Computed values

## ZrNi₂Si₂ in I4/mmm, no. 139, P = 7.5 GPa
PBEsol results
near-Fermi-level density of states (DOS, window half-width ≈ 0.2 eV): 0.581 states/eV per atom
G_Hill: 98.13 GPa
Hill-averaged Young's modulus: 255.9 GPa
c11: 313.6 GPa
c12: 143.2 GPa
c13: 178.7 GPa

## NiSi (nickel monosilicide) in Pmmn, no. 59
AM05 results
near-Fermi-level density of states (DOS, window half-width ≈ 0.2 eV): 0.278 states/eV per atom
avg. Fermi velocity vF: 5.773 10⁵ m/s

## Au₂ZrAl in P4/mmm, no. 123, using the Au₂AgAl cell parameters
r2SCAN results
remark: doubtful
near-Fermi-level density of states (DOS, window half-width ≈ 0.2 eV): 0.614 states/eV per atom
avg. Fermi velocity vF: 5.618 10⁵ m/s

## ordered Ga₀.₅Al₁.₅AsBi in P3m1, no. 156
MS-B86bl results
near-Fermi-level density of states (DOS, window half-width ≈ 0.2 eV): 0.047 states/eV per atom